DFT results

formula	space group	case	method	remark	result
In₃AlP₂Sb₂	P1	Ga(Al) (next to 3 P and 1 Sb), 1 in every 4 substituted	MACE-MPA-0 (machine-learned potential)	-	substitution energy 0.3 eV
YAl	Pm-3m	(110) surface, 10.1 Å film	r2SCAN-L	-	electronic DOS in a window of about ±0.2 eV centered on the Fermi energy 0.604 states/eV per atom
strontium calcium telluride Sr₄CaTe₅	I4/mmm	(1 1 0) surface, 13.1 Å thick film	DFT (PBEsol)	-	surface energy γ 0.3 J m-2
HfW3N2	P4mm	neutral N vacancy (next to 4 Hf and 2 W), 24-atom cell, from the pure elements	optPBE-vdW	doubtful: it includes the strain energy of another functional's geometry	defect formation energy 3.3 eV
hafnium niobium carbide HfNb₂C₃	P3̄m1	-	MACE-MPA-0 (machine-learned potential)	-	elastic tensor component C44 206.8 GPa; Poisson's ratio (Voigt–Reuss–Hill average) 0.252; longitudinal wave speed cL in a polycrystal 7.673 km s⁻¹; vt (polycrystal) 4.417 km s⁻¹; elastic Debye temperature θD 642.6 K
NaAg₂PS₄	I4̄2m	-	r2SCAN meta-GGA	-	heat of formation -0.5 eV atom⁻¹
Ga₄BAs₃Sb₂	R3m	B(Ga)× (site 1 of 4), 40-atom cell, μi = μi(pure element)	DFT-LDA	doubtful: it includes the strain energy of another functional's geometry	defect formation energy 2.1 eV
Mo₂CSi	P6̄m2	-	DFT (PBEsol)	-	electronic DOS in a window of about ±0.4 eV centered on the Fermi energy 0.495 states/eV per atom
Ta-Mo compound Ta₅Mo₂	-	(001) slab, approx. thickness: 14 Å, orientation: {310} (parent cubic basis), substitution: V for outermost Ta	HSE06 hybrid DFT	-	electronic DOS in a window of about ±0.2 eV centered on the Fermi energy 0.668 states/eV per atom
gold indium antimonide Au₃InSb₂	I4/mmm	(1 0 0) surface, 5.9 Å thick film	BEEF-vdW	-	E_vac − EF 4.7 eV
La₂OSe₂(1 1 0)	Cmc2₁	4.0 Å thick film	HISS	-	theoretical band gap 2.8 eV
yttrium tin telluride Y₃SnTe₂	C2/c	Se(Te) (site 2 of 2), 1 in every 12 substituted	GAM	-	electronic DOS in a window of about ±0.4 eV centered on the Fermi energy 0.338 states/eV per atom
eta2-AlCu	C2/m	Vac(Cu)× (site 1 of 3), Al-rich limit, 30-atom supercell	DFT (PBEsol)	-	defect formation energy 0.6 eV
Fe-Pt-Ni compound FePtNi	C2	-	r2SCAN meta-GGA	-	minimum distance between any two atoms 2.533 angstrom
Pd-Au-Sn compound Pd₉AuSn₂	P4/mmm	Au(Sn)×, 24-site supercell	DFT-LDA	-	electronic DOS in a window of about ±0.4 eV centered on the Fermi energy 0.890 states/eV per atom
2H-elemental silver	-	Nb(Ag), doped with 2.78% niobium	OFR2	-	electronic DOS in a window of about ±0.4 eV centered on the Fermi energy 0.386 states/eV per atom